First-principles data

a-HfO2 (6.7 OH/nm²), reaction O-H* + Ru(EtCp)2 → O-Ru(EtCp)* + EtCpH (Ru(EtCp)2 = bis(ethylcyclopentadienyl)ruthenium) at a full inhibitor layer of butylphosphonic acid (bound by BuPO3H2 + OH* → PC4H10O3* + H2O; 3.3 per nm²), less one molecule per cell,, 1.19 nm² supercell
functional: optB88-vdW//r²SCAN+rVV10
remark: not checked against measurements; one patch of a glass that a learned potential made
reaction energy (from the separated reactants to the adsorbed products): 0.21 eV
reaction energy (from the separated reactants to the separated products): 0.99 eV

2×1-reconstructed (100) face of silicon with each row consisting of identically oriented OH–Si–Si–H dimers, band of the rock of CH3 bonded to Si (the highest in wavenumber of 3 such; 3 modes per cell) at the reacting site after the step O-H* + SiMe3(NMe2) → O-SiMe3* + HNMe2, cell area 1.2 nm²
functional: PBEsol
remark: not checked against measurements; the product may have lower forms; rough, from few k-points
infrared intensity (per cell, summed over both in-plane directions): 320 km/mol

hexagonal close-packed Ru, no grain boundaries, completely diffuse surface scattering, orientation average
functional: PBEsol + a Boltzmann size-effect model
remark: not checked against measurements
square-wire resistivity at 295 K (5 nm wide): 15.7 μΩ cm
square-wire resistivity at 295 K (10 nm wide): 10.8 μΩ cm
square-wire resistivity at 295 K (20 nm wide): 8.33 μΩ cm
square-wire resistivity at 295 K (50 nm wide): 6.88 μΩ cm

Si(110) surface with all other surface sites capped by H, reaction SiH2Cl* → SiH* + HCl(g) (elimination from an adsorbed fragment; the group's Cl leaves with one of its own H atoms) at two bonded surface atoms (Ge-SiH2Cl and Ge-H), 1.25 nm² surface cell
functional: r²SCAN+rVV10
zero-point correction to the activation barrier: -0.13 eV
zero-point correction to the reaction energy (to the separated products): -0.11 eV

orthorhombic MgNi2P (Pnma, No. 62), crystal structure from r²SCAN, lattice constants ordered c < b < a
functional: PBEsol
ballistic conductance per area (across the (111) plane): 0.327 ×10¹⁵ S/m²

hexafluoroacetylacetone (enol) adsorbed on amorphous SiO2 with 4.1 Si-CH3 per nm², coverage 0.69 per nm², reacted: C6H5O2F6 (with CH3 from the surface, on Si)
functional: RPBE-D3//r²SCAN+rVV10
remark: not checked against measurements; one small patch, and a learned potential made the glass; other products may be lower
reactive adsorption energy from the gas (negative if exothermic): -1.05 eV

CuAl2 (I4/mcm), stoichiometric crystal
functional: PBEsol + transition-state theory with r²SCAN vibrations
remark: the same calculation in r2SCAN missed its lab check on diffusion in compounds; a lower path may exist
Arrhenius activation energy at 300 °C of the net-transport (not tracer) diffusivity of whole formula units (along c): 1.91 eV
log10 of the net-transport (not tracer) diffusivity of whole formula units in cm²/s at 100 °C (along c): -27.1
log10 of the net-transport (not tracer) diffusivity of whole formula units in cm²/s at 300 °C (along c): -18.1
log10 of the net-transport (not tracer) diffusivity of whole formula units in cm²/s at 400 °C (along c): -15.6

(CH3)3CNH* fragmentation step giving CH3C(CH3)NH* + CH3* on a TiN(100) slab with an N/Ti mixed termination
functional: RPBE//rev-vdW-DF2
activation barrier from the adsorbed reactant: 1.64 eV